{"compound": "trigonal Rh₁₂Y₂Si₇", "space_group": "#147", "method": "DFT (r2SCAN)", "11 component of the elastic stiffness tensor in Voigt notation [GPa]": 323, "12 component of the elastic stiffness tensor in Voigt notation [GPa]": 153, "13 component of the elastic stiffness tensor in Voigt notation [GPa]": 159, "33 component of the elastic stiffness tensor in Voigt notation [GPa]": 275, "44 component of the elastic stiffness tensor in Voigt notation [GPa]": 125, "14 component of the elastic stiffness tensor in Voigt notation [GPa]": -2.3}
{"compound": "hexagonal Ni₃Mg₂P", "space_group": "#194", "method": "DFT (r2SCAN)", "11 component of the elastic stiffness tensor in Voigt notation [GPa]": 255, "12 component of the elastic stiffness tensor in Voigt notation [GPa]": 77.6, "13 component of the elastic stiffness tensor in Voigt notation [GPa]": 74.4, "33 component of the elastic stiffness tensor in Voigt notation [GPa]": 314, "44 component of the elastic stiffness tensor in Voigt notation [GPa]": 73.3}
{"compound": "tetragonal Cu₃Pt₄Rh", "space_group": "#139", "method": "DFT (r2SCAN)", "11 component of the elastic stiffness tensor in Voigt notation [GPa]": 310, "12 component of the elastic stiffness tensor in Voigt notation [GPa]": 217, "13 component of the elastic stiffness tensor in Voigt notation [GPa]": 184, "33 component of the elastic stiffness tensor in Voigt notation [GPa]": 288, "44 component of the elastic stiffness tensor in Voigt notation [GPa]": 98.9, "66 component of the elastic stiffness tensor in Voigt notation [GPa]": 126}
{"compound": "TbSb", "space_group": "Fm-3m", "method": "r2SCAN+rVV10", "11 component of the elastic stiffness tensor in Voigt notation [GPa]": 167, "12 component of the elastic stiffness tensor in Voigt notation [GPa]": 17.0, "44 component of the elastic stiffness tensor in Voigt notation [GPa]": 27.9}
{"compound": "tetragonal Zn₂Rh₅Hf", "space_group": "#139", "method": "DFT (r2SCAN)", "11 component of the elastic stiffness tensor in Voigt notation [GPa]": 333, "12 component of the elastic stiffness tensor in Voigt notation [GPa]": 135, "13 component of the elastic stiffness tensor in Voigt notation [GPa]": 183, "33 component of the elastic stiffness tensor in Voigt notation [GPa]": 266, "44 component of the elastic stiffness tensor in Voigt notation [GPa]": 137, "66 component of the elastic stiffness tensor in Voigt notation [GPa]": 113}
{"compound": "tetragonal IrSr₂N₂", "space_group": "#139", "method": "DFT (r2SCAN)", "11 component of the elastic stiffness tensor in Voigt notation [GPa]": 120, "12 component of the elastic stiffness tensor in Voigt notation [GPa]": 46.2, "13 component of the elastic stiffness tensor in Voigt notation [GPa]": 41.7, "33 component of the elastic stiffness tensor in Voigt notation [GPa]": 206, "44 component of the elastic stiffness tensor in Voigt notation [GPa]": 33.1, "66 component of the elastic stiffness tensor in Voigt notation [GPa]": 53.7}
{"compound": "orthorhombic Ag₃PdBa₄", "space_group": "#25", "method": "DFT (r2SCAN)", "11 component of the elastic stiffness tensor in Voigt notation [GPa]": 41.3, "12 component of the elastic stiffness tensor in Voigt notation [GPa]": 19.4, "13 component of the elastic stiffness tensor in Voigt notation [GPa]": 17.1, "22 component of the elastic stiffness tensor in Voigt notation [GPa]": 41.6, "23 component of the elastic stiffness tensor in Voigt notation [GPa]": 20.4, "33 component of the elastic stiffness tensor in Voigt notation [GPa]": 32.1}
{"compound": "orthorhombic Pd₂TmSi", "space_group": "#62", "method": "DFT (r2SCAN)", "44 component of the elastic stiffness tensor in Voigt notation [GPa]": 48.6, "55 component of the elastic stiffness tensor in Voigt notation [GPa]": 66.3, "66 component of the elastic stiffness tensor in Voigt notation [GPa]": 58.9}
{"compound": "trigonal Zn₄CdSe₅", "space_group": "#156", "method": "DFT (r2SCAN)", "11 component of the elastic stiffness tensor in Voigt notation [GPa]": 94.7, "12 component of the elastic stiffness tensor in Voigt notation [GPa]": 45.9, "13 component of the elastic stiffness tensor in Voigt notation [GPa]": 37.3, "33 component of the elastic stiffness tensor in Voigt notation [GPa]": 120, "44 component of the elastic stiffness tensor in Voigt notation [GPa]": 20.6, "14 component of the elastic stiffness tensor in Voigt notation [GPa]": 0.1}
{"compound": "monoclinic zinc molybdate", "space_group": "#14", "method": "DFT (r2SCAN)", "11 component of the elastic stiffness tensor in Voigt notation [GPa]": 88.9, "12 component of the elastic stiffness tensor in Voigt notation [GPa]": 28.5, "13 component of the elastic stiffness tensor in Voigt notation [GPa]": 50.2, "22 component of the elastic stiffness tensor in Voigt notation [GPa]": 89.4, "23 component of the elastic stiffness tensor in Voigt notation [GPa]": 42.4, "33 component of the elastic stiffness tensor in Voigt notation [GPa]": 80.0}
{"compound": "La3Zn2Al", "space_group": "P-3m1", "method": "DFT (r2SCAN)", "11 component of the elastic stiffness tensor in Voigt notation [GPa]": 92.0, "12 component of the elastic stiffness tensor in Voigt notation [GPa]": 30.6, "13 component of the elastic stiffness tensor in Voigt notation [GPa]": 22.7, "33 component of the elastic stiffness tensor in Voigt notation [GPa]": 98.7, "44 component of the elastic stiffness tensor in Voigt notation [GPa]": 22.6, "14 component of the elastic stiffness tensor in Voigt notation [GPa]": -10.3}
{"compound": "La3Ag2Zn2Si4", "space_group": "Immm", "method": "DFT (r2SCAN)", "44 component of the elastic stiffness tensor in Voigt notation [GPa]": 63.4, "55 component of the elastic stiffness tensor in Voigt notation [GPa]": 71.8, "66 component of the elastic stiffness tensor in Voigt notation [GPa]": 58.8}
{"compound": "LiLa2TaO6", "space_group": "P21/c", "method": "DFT (r2SCAN)", "44 component of the elastic stiffness tensor in Voigt notation [GPa]": 83.4, "55 component of the elastic stiffness tensor in Voigt notation [GPa]": 70.8, "66 component of the elastic stiffness tensor in Voigt notation [GPa]": 48.4, "15 component of the elastic stiffness tensor in Voigt notation [GPa]": 3.0, "25 component of the elastic stiffness tensor in Voigt notation [GPa]": -5.7, "35 component of the elastic stiffness tensor in Voigt notation [GPa]": -4.3}
{"compound": "Ag4SiTe5", "space_group": "I4", "method": "r2SCAN+rVV10", "11 component of the elastic stiffness tensor in Voigt notation [GPa]": 90.2, "12 component of the elastic stiffness tensor in Voigt notation [GPa]": 37.1, "13 component of the elastic stiffness tensor in Voigt notation [GPa]": 37.2, "33 component of the elastic stiffness tensor in Voigt notation [GPa]": 89.8, "44 component of the elastic stiffness tensor in Voigt notation [GPa]": 17.2, "66 component of the elastic stiffness tensor in Voigt notation [GPa]": 29.2}
{"compound": "monoclinic Sc₆SiAs₂Se₃", "space_group": "#12", "method": "DFT (r2SCAN)", "11 component of the elastic stiffness tensor in Voigt notation [GPa]": 185, "12 component of the elastic stiffness tensor in Voigt notation [GPa]": 34.7, "13 component of the elastic stiffness tensor in Voigt notation [GPa]": 37.3, "22 component of the elastic stiffness tensor in Voigt notation [GPa]": 160, "23 component of the elastic stiffness tensor in Voigt notation [GPa]": 65.7, "33 component of the elastic stiffness tensor in Voigt notation [GPa]": 156}
{"compound": "monoclinic Ga₄Co₂La₃", "space_group": "#12", "method": "DFT (r2SCAN)", "46 component of the elastic stiffness tensor in Voigt notation [GPa]": 8.8}
{"compound": "orthorhombic NiTa₃B₃", "space_group": "#63", "method": "DFT (r2SCAN)", "44 component of the elastic stiffness tensor in Voigt notation [GPa]": 194, "55 component of the elastic stiffness tensor in Voigt notation [GPa]": 227, "66 component of the elastic stiffness tensor in Voigt notation [GPa]": 234}
{"compound": "Na8SnSb4", "space_group": "Fd-3m", "method": "r2SCAN+rVV10", "11 component of the elastic stiffness tensor in Voigt notation [GPa]": 30.5, "12 component of the elastic stiffness tensor in Voigt notation [GPa]": 17.2, "44 component of the elastic stiffness tensor in Voigt notation [GPa]": 13.8}
{"compound": "monoclinic NiCo₃", "space_group": "#11", "method": "DFT (r2SCAN)", "46 component of the elastic stiffness tensor in Voigt notation [GPa]": 0.3}
{"compound": "tetragonal Ga₄Pd₃ScLa₂", "space_group": "#115", "method": "DFT (r2SCAN)", "11 component of the elastic stiffness tensor in Voigt notation [GPa]": 113, "12 component of the elastic stiffness tensor in Voigt notation [GPa]": 82.3, "13 component of the elastic stiffness tensor in Voigt notation [GPa]": 84.5, "33 component of the elastic stiffness tensor in Voigt notation [GPa]": 119, "44 component of the elastic stiffness tensor in Voigt notation [GPa]": 39.8, "66 component of the elastic stiffness tensor in Voigt notation [GPa]": 20.2}
{"compound": "cubic Fe₆Y₁₂Ge", "space_group": "#204", "method": "DFT (r2SCAN)", "11 component of the elastic stiffness tensor in Voigt notation [GPa]": 79.8, "12 component of the elastic stiffness tensor in Voigt notation [GPa]": 42.4, "44 component of the elastic stiffness tensor in Voigt notation [GPa]": 28.4}
{"compound": "monoclinic PtPdSi₂", "space_group": "#11", "method": "DFT (r2SCAN)", "11 component of the elastic stiffness tensor in Voigt notation [GPa]": 276, "12 component of the elastic stiffness tensor in Voigt notation [GPa]": 127, "13 component of the elastic stiffness tensor in Voigt notation [GPa]": 115, "22 component of the elastic stiffness tensor in Voigt notation [GPa]": 232, "23 component of the elastic stiffness tensor in Voigt notation [GPa]": 152, "33 component of the elastic stiffness tensor in Voigt notation [GPa]": 278}
{"compound": "hexagonal Fe₃SrGe₂", "space_group": "#194", "method": "DFT (r2SCAN)", "11 component of the elastic stiffness tensor in Voigt notation [GPa]": 164, "12 component of the elastic stiffness tensor in Voigt notation [GPa]": 73.6, "13 component of the elastic stiffness tensor in Voigt notation [GPa]": 31.4, "33 component of the elastic stiffness tensor in Voigt notation [GPa]": 137, "44 component of the elastic stiffness tensor in Voigt notation [GPa]": 48.1}
{"compound": "Na4NpO4(OH)3·2H2O", "space_group": "P-1", "method": "DFT (r2SCAN)", "11 component of the elastic stiffness tensor in Voigt notation [GPa]": 63.5, "12 component of the elastic stiffness tensor in Voigt notation [GPa]": 19.8, "13 component of the elastic stiffness tensor in Voigt notation [GPa]": 27.3, "22 component of the elastic stiffness tensor in Voigt notation [GPa]": 57.0, "23 component of the elastic stiffness tensor in Voigt notation [GPa]": 22.3, "33 component of the elastic stiffness tensor in Voigt notation [GPa]": 71.7}